First-principles data

PBEsol ΔSCF on HSE06 geometries predicts that a Si atom (bonded to 3 O at 1.54 to 1.56 Å; 2.2 Å from the defect's centre; 3.6 Å into the amorphous SiO2 from the interface) at an O vacancy (charge +2; 3.1 Å into the amorphous SiO2 from the interface) in a stack of a-ZrO2 on a-SiO2 (remark: atoms' shifts narrowly missed their lab check; one small model of the interface; a final state kept from drawing electrons into an empty level; the frozen core made Si's shifts 12% too large in test molecules) has a defect-induced shift in the Si 2p binding energy of the same atom of 1.74 eV, an initial-state contribution to the Si 2p core-level shift relative to the same atom without the defect of 1.86 eV and a Si 2p chemical shift due to final-state effects, relative to the same atom in the defect-free system of -0.12 eV.

HSE06 at r2SCAN's lattice predicts that Sc(Si)–O(i) in 4H-silicon carbide (4H polytype, charge -1, Cs symmetry, local vibrational mode: the 2nd highest of 3, mostly of atoms other than the defect's O) (remark: may lie within the host's longitudinal optical band) has a harmonic frequency of 1012 cm^-1.

B2GP-PLYP-D3(BJ)//ωB97X-D3(BJ) gives the gas-phase dissociative ionization e⁻ + Cu(dmae)2 → Cu(dmae) + dmae⁺ (rearranged) + 2 e⁻ (dmae: 2-dimethylaminoethoxo) (remark: not checked against measurements) a 0 K thermochemical limit for the reaction of 7.83 eV.

HSE06 ΔSCF on r2SCAN+rVV10 geometries predicts that a surface Ga atom (bonded to 3 O, and to C of the adsorbate; 0.1 Å above the adsorbate-free surface's top heavy atom) beside reacted ZnEt2 (split into C2H5Zn (on Ga and O) and C2H5 (on Ga)) on clean β-Ga2O3(010) slab (coverage = 0.73/nm2) (remark: its lab check passed, but had no case like this; the surface is metastable, as it has a lower form; other products may be lower) has a binding energy offset of the gallium 2p3/2 photoemission peak from the substrate's own peak of -0.51 eV.

HSE06-D3(BJ)//r2SCAN+rVV10 gives the ligand transfer Cl* + HCOOH → HCOO* + HCl, which hands HCOO to a top Ga atom (originally bonded to 3 N and 2 Cl) on Cl-covered GaN(0001) having three Cl atoms for each four uppermost Ga (A = 1.05 nm² per surface cell) (remark: not checked against measurements; the polar slab has an unscreened field) a reactant adsorption energy before reaction (negative means binding) of -0.76 eV and an E_rxn for the most stable form of the surface found, isolated reactants to isolated products of -0.52 eV.

harmonic transition-state theory on optB88-vdW//rev-vdW-DF2 predicts that the reaction Ni(iPr-dad)2* → Ni(iPr-dad)* + iPr-dad* on Ni/Si-terminated NiSi(111) precovered with 2.6 Si per nm² (1.54 nm² cell, iPr-dad: 1,4-diisopropyl-1,4-diazabutadiene) (remark: the same calculation in rev-vdW-DF2 missed its lab check on clean surfaces' barriers; the saddle has no imaginary mode on a rigid slab; the surface itself rearranges; DFT didn't follow the whole path; may be too fast, as any rise to the separated fragments isn't counted) has a log10 of the forward rate constant in s⁻¹ at 200 °C of 6.6, a log10 of the forward rate constant in s⁻¹ at 300 °C of 7.6, a log10 of the forward rate constant in s⁻¹ at 400 °C of 8.3 and a common logarithm of the reaction probability per molecule striking the surface from the gas at 300 °C of 0.0.

harmonic transition-state theory on optB88-vdW//rev-vdW-DF2 predicts that the reaction CoCp(CO)2* → Co(cyclo[CCHCHCHCH])(CO)2* + H* on Co/Si-terminated CoSi(100) precovered with 14.1 Si per nm² (lateral cell area: 1.56 nm²) (remark: the same calculation in rev-vdW-DF2 missed its lab check on clean surfaces' barriers; the surface itself rearranges; the barrier may be too high, as the path starts above the reactants' lowest state; may be too fast, as any rise to the separated fragments isn't counted) has a log10 of the forward rate constant in s⁻¹ at 200 °C of 0.4, a log10 of the forward rate constant in s⁻¹ at 300 °C of 2.8 and a log10 of the forward rate constant in s⁻¹ at 400 °C of 4.5.

optB88-vdW//rev-vdW-DF2 gives the elementary step AlHF2* + * → AlHF* + F* on Pt(111) (remark: the same calculation in rev-vdW-DF2 missed its lab check; no saddle was found on the path) a maximum energy along the proposed reaction path, relative to the adsorbed reactant of 1.27 eV and an Ea,app along the proposed path (gas-phase reactant as reference) of 0.30 eV.

r2SCAN+rVV10 predicts that the reaction Ni(CH3COO)* + Cl* + CH3COOH(g) → Ni(CH3COO)2* + HCl(g) at a top Ni atom (originally bonded to 5 Cl) on (10-14) surface of NiCl2 (A = 1.44 nm² per surface cell) (remark: not checked against measurements) has an energy of reaction for ligand uptake of 0.19 eV.

LAK on r2SCAN geometries gives an O atom (bonded to 2 Ga and 1 Zn; to 2 Ga without the defect; 3.46 Å from the defect) at an O vacancy holding one H (charge -1; as H on metal; the missing O was bonded to 2 Ga and 1 Zn; nearest metals Ga at 1.8 Å, Ga at 1.9 Å, Ga at 3.1 Å, Ga at 3.1 Å and Zn at 3.3 Å) in amorphous Ga-Zn mixed oxide with a molar Ga-to-Zn ratio of 2:1 (remark: such values missed their lab check; a learned potential made the glass; metals trap two of the electrons) an oxygen-17 quadrupolar coupling C_Q of 5.43 MHz.

optB88-vdW//rev-vdW-DF2 predicts that the reaction Cu(hfac)(cod)* → Cu(cod)* + hfac* on Al-terminated θ-CuAl2(001) precovered with 21.9 Cu per nm² (1.83 nm² cell, cod: 1,5-cyclooctadiene, hfac: hexafluoroacetylacetonate) (remark: the same calculation in rev-vdW-DF2 missed its lab check on clean surfaces' barriers; the saddle has no imaginary mode on a rigid slab; the surface itself rearranges; counts from the reactant's rearranged layer; the layer is metastable; an earlier saddle may be higher) has a saddle-point energy with respect to the gaseous reactant of -2.19 eV.

PBEsol predicts that Cu diffusion along the Σ7 (21-30)[0001] symmetric tilt grain boundary in hcp Ru (remark: the same calculation in r2SCAN missed its lab check) has a ΔE_seg (reference: most stable solute site in bulk Ru, negative = segregation favored) of -0.76 eV.

HSE06 gives the point defect Mn(i) in Ga7AlAs8 in F-43m (alloy with ordered site occupancies) (remark: a lower state may be missing; a further charge may be stable; this method missed its lab check) a highest stable charge state of 2 e and a minimum stable charge q_min of 0.00 e.

rev-vdW-DF2//r2SCAN+rVV10 predicts that the reaction O-H* + InMe3 → O-InMe2* + CH4 (first ligand exchange) on OH/H-terminated Si0.5Ge0.5(100), OH on the dimer Si and H on the dimer Ge, alternating sides along the row (lateral cell area of 1.22 nm²) (remark: r2SCAN+rVV10 missed its lab check on barriers; one random arrangement of the alloy) has an Ea from the adsorbed state of 0.68 eV, an apparent barrier referenced to separated reactants of -0.19 eV and an activation energy of the reverse reaction starting from the adsorbed products of 1.36 eV.

rev-vdW-DF2//r2SCAN+rVV10 predicts that the etch reaction SnF4(s) + 2 NH3(g) → SnF4(NH3)2(g) of bulk solid SnF4 in I4/mmm (remark: only r2SCAN+rVV10 has a lab check's verdict) has an overall reaction energy per atom removed of -0.77 eV.

HSE06 predicts that Al(Ti)–H(i) in anatase (titanium dioxide) (charge +1, spin 1/2, about Cs symmetry, nucleus: O with 1 Al at 1.92 Å and 2 Ti at 1.92 to 1.97 Å, 2.63 Å from the atom with the most spin, mean of 2 alike) (remark: a lower, rearranged state exists) has a site-projected net spin of p character (PAW sphere) of 0.032 electrons.

HSE06 gives N(P)–O(P) in cubic indium phosphide in F-43m (charge 0, spin 1/2, about Cs symmetry, nucleus: P with 4 In at 2.55 to 2.63 Å, 2.63 Å from the atom with the most spin, mean of 2 alike) (remark: the isotropic part lacks core polarization) an isotropic ³¹P hyperfine coupling constant of 175 MHz and a dipolar ³¹P hyperfine coupling T (A∥ = A_iso + 2T) of 21.0 MHz.

HSE06 gives Al(Ge)–Si(Ge) in rutile germanium dioxide in P42/mnm (charge 0, spin 1/2, about Cs symmetry, nucleus: O with 1 Si at 1.94 Å, 1 Al at 2.01 Å and 1 Ge at 2.02 Å, with the most spin) an isotropic hyperfine parameter a for ¹⁷O of -56.7 MHz, an electron–nuclear dipolar coupling constant T for ¹⁷O (A∥ = A_iso + 2T) of -122 MHz, a ¹⁷O nuclear quadrupole coupling e²Qq/h of -11.3 MHz, an EFG asymmetry (Vxx − Vyy)/Vzz of 0.39, a Voronoi spin population of the atom of 0.799 electrons and an atomic s spin population ρs (PAW sphere) of 0.013 electrons.

r2SCAN predicts that an In monovacancy near the interface of Al2O3-capped, As-terminated In0.5Ga0.5As(001) (depth 8.4 Å in In0.5Ga0.5As from interface 2, the lower (001) In0.5Ga0.5As face, As-terminated, in contact with Al2O3, bonded to 4 As) (remark: one site in one model; one charge is only metastable; the same calculation in HSE06 missed its lab check) has a trap energy ET − EV for the -2/-3 transition, with respect to the In0.5Ga0.5As valence band of 0.41 eV.

PBEsol predicts that the band of the bend of CH bonded to two C and Ru (mixed with the C-C stretch of CH bonded to two C and Ru; the highest in wavenumber of 4 such; 2 modes per cell) at the reacting site before the step O-H* + O-Ru(C5H5)* → (O)2Ru* + CpH (earlier: RuCp2 binds at O-H and loses Cp as CpH) on a-SiO2 (4.1 OH/nm²) (A_cell = 1.5 nm²) (remark: not checked against measurements; one small patch, and a learned potential made the glass) has an IR intensity per cell with the field normal to the surface of 1.0 km/mol.

r2SCAN predicts that W substituting for Al at the coincidence interface of RuAl(110) with N-terminated TiN(111) (most stable site, one solute atom per 1.64 nm², matched at 13:21 surface cells, rotated by 11.3°, TiN strained by 1.7% and -1.2%) (remark: an idealized interface, with no sites tried inside the TiN) has a nearest Ru neighbour distance from the W solute of 2.56 Å, a nearest Al neighbour distance from the W solute of 2.94 Å, a QTAIM charge of the W solute of 0.91 e and a W solute Voronoi volume of 13.5 Å^3.

HSE06 ΔSCF predicts that an O atom (bonded to 2 Si at 1.59 to 1.61 Å with an angle of 137°; 3.7 Å from the defect's centre; 3.1 Å into the amorphous SiO2 from the interface at the Si face (0001) of 4H-SiC) at a Si dangling bond (backed by three C) with added F (charge 0; at the interface at the Si face (0001) of 4H-SiC) in a stack of nitrogen-containing SiO2 on the ±(0001) surfaces of 4H-SiC (remark: atoms' shifts narrowly missed their lab check; one small model of the interface) has a defect-induced shift in the O 1s binding energy of the same atom of -0.06 eV.

ωB97M-V/C-PCM//B3LYP-D4 with no outer waters and a literature proton hydration energy gives [Ca(C5H7O2)(H2O)5]⁺ = [Ca(C5H7O2)(OH)(H2O)3] + H2O + H⁺ (aqueous) (ligand, in any protonation state: acetylacetonate) (remark: the same calculation in ωB97M-V/SMD missed its lab check) an acid dissociation exponent at 25 °C of 16.3.

HSE06 on r2SCAN+rVV10 geometries predicts that wurtzite ZnS doped with 25% Cd on the cation sites (fully relaxed, single Zn36Cd12S48 SQS) (remark: this method missed its lab check) has a computed electronic band gap (counting any defect levels) of 3.05 eV.